compound  system  functional  WBI(Si–As_leaving)  IAO charge on the central Si atom [e]  IAO atomic charge on the departing As atom [e]  Wiberg bond index of the forming Si–O bond
first transition state in the aqueous oxidation of the Si-As bond of SiH2(OH)-AsH2 (a cluster model of arsenic-doped silicon) by peracetic acid with HF  3 further explicit waters, etchant at 1 mol/L, its parts already together, multistep oxidation; at this point: Si-O forms and H transfer  ωB97M-V/SMD//B3LYP-D4  0.87  1.01  -0.19  0.23